{"compound": "Zr2InN", "space_group": "P63/mmc", "method": "rev-vdW-DF2", "formation energy from the elements [eV/atom]": -1.2}
{"compound": "LuScAsTe", "space_group": "R3m", "method": "LAK", "formation energy from the elements [eV/atom]": -1.3}
{"compound": "Ga3VO7", "space_group": "R3m", "method": "PET-OMat-S (machine-learned potential)", "bulk elastic modulus [GPa]": 128}
{"compound": "NiAs-type titanium(II) selenide", "space_group": "P63/mmc", "method": "r²SCAN+rVV10", "D(E) averaged from about 0.2 eV below to about 0.2 eV above EF [states/eV per atom]": 0.595, "average band velocity magnitude at EF [10⁵ m/s]": 2.444}
{"compound": "HfZr2O", "space_group": "Cmmm", "method": "HSE06", "volume [Å³ per atom]": 17}
{"compound": "SnHg2Cd2S5", "space_group": "Imm2", "method": "rev-vdW-DF2", "remark": "doubtful: the gap is so narrow that the bands may be inverted", "electron effective mass m* [m_e]": 0.15}
{"compound": "TaTiN2", "space_group": "Cmc21", "method": "r²SCAN", "volume [Å³ per atom]": 10}
{"compound": "CaCo2BP", "space_group": "I4mm", "method": "PET-OMat-S (machine-learned potential)", "remark": "without LO-TO splitting", "maximum zone-center phonon frequency (no LO-TO splitting) [cm-1]": 538}
{"compound": "ordered GeS0.5Te1.5", "space_group": "Cm", "method": "rVV10", "crystallographic density Dx [g/cm³]": 4.714, "average distance from each atom to its closest neighbor [Å]": 2.490, "cell length a [Å]": 11.61, "lattice constant b [Å]": 6.435, "c [Å]": 6.248, "cell angle beta (conventional cell) [degrees]": 122.2}
{"compound": "SrGeF6", "space_group": "Fm-3m", "method": "PBEsol", "lowest q = 0 optical phonon frequency ν_opt (minus sign if imaginary) [cm-1]": -30.28}
{"compound": "Fe3As2", "space_group": "P-3m1", "method": "PBEsol", "lowest q = 0 optical phonon frequency ν_opt (minus sign if imaginary) [cm-1]": 123.0}
{"compound": "silver(I) phosphate", "space_group": "P-3m1", "system": "under uniaxial strain of +1% in the [11-20] direction", "method": "HSE06", "computed direct gap Eg,dir [eV]": 2.391, "elastic strain energy [meV/atom]": 0.297, "uniaxial tensile stress (negative in compression) [GPa]": 0.650}
{"compound": "CoNiAs", "space_group": "P-62m", "method": "TM", "volume [Å³ per atom]": 12}
{"compound": "ordered Sr0.25Ca0.75S", "space_group": "P4/mmm", "system": "under uniaxial strain of -0.75% in the [110] direction", "method": "vdW-DF2", "elastic strain energy [meV/atom]": 0.481, "uniaxial tensile stress (negative in compression) [GPa]": -0.799}
{"compound": "Ba2CaSnTe4", "space_group": "P2/m", "method": "PBEsol", "G_VRH [GPa]": 19.94, "Hill-averaged Young's modulus [GPa]": 50.73, "Poisson's ratio (Hill)": 0.272, "vL (polycrystal) [km s⁻¹]": 3.439, "polycrystalline transverse sound velocity [km s⁻¹]": 1.925}
{"compound": "ScZr2Si", "space_group": "I-4m2", "method": "LDA", "volume [Å³ per atom]": 19}
{"compound": "iron monosulfide", "space_group": "P4/nmm", "method": "LDA", "remark": "without LO-TO splitting", "maximum zone-center phonon frequency (no LO-TO splitting) [cm-1]": 437}
{"compound": "LaMg2Ag4", "space_group": "I4/mmm", "system": "at the lattice parameters of SrMg2Ag4", "method": "PBEsol", "intrinsic resistivity at 300 K [μΩ-cm]": 19}
{"compound": "PbZn3Te2Se2", "space_group": "Cmm2", "method": "PBEsol", "mh* (harmonic average over directions) [m_e]": 0.630, "G_VRH [GPa]": 15.12, "Hill-averaged Young's modulus [GPa]": 40.27, "highest zone-center phonon frequency of the computed cell [cm-1]": 210.6, "Poisson's ratio (Hill)": 0.331, "vL (polycrystal) [km s⁻¹]": 3.106}
{"compound": "ordered Cd0.5Hg0.5S0.25Se0.5Te0.25", "space_group": "Amm2", "method": "r²SCAN", "G_VRH [GPa]": 14.19, "Hill-averaged Young's modulus [GPa]": 38.80, "Poisson's ratio (Hill)": 0.367, "vL (polycrystal) [km s⁻¹]": 3.203, "polycrystalline transverse sound velocity [km s⁻¹]": 1.469, "elastic-constant Debye temperature TD [K]": 159.0}
{"compound": "Rb2ZnO2", "space_group": "Ibam", "method": "PBEsol", "elastic-constant Debye temperature TD [K]": 191.8}
{"compound": "ScHfCu2", "space_group": "I4/mmm", "method": "PBEsol", "formation energy from the elements [eV/atom]": -0.2}
{"compound": "Sc2ZnAl3", "space_group": "R-3m", "method": "PBEsol", "remark": "without LO-TO splitting", "maximum zone-center phonon frequency (no LO-TO splitting) [cm-1]": 452}
{"compound": "BaMgAu2", "space_group": "R-3m", "method": "HSE06", "D(E) averaged from about 0.2 eV below to about 0.2 eV above EF [states/eV per atom]": 0.432, "average band velocity magnitude at EF [10⁵ m/s]": 7.317, "G_VRH [GPa]": 19.70, "Hill-averaged Young's modulus [GPa]": 51.33, "C11 [GPa]": 82.62, "C12 [GPa]": 38.31}